Calculated properties

With PBEsol, we obtain for ordered MgSn₀.₅Si₀.₂₅Ge₀.₂₅N₂ (P1) a mean clamped-ion dielectric constant of 5.377 and a directionally averaged long-wavelength refractive index of 2.319.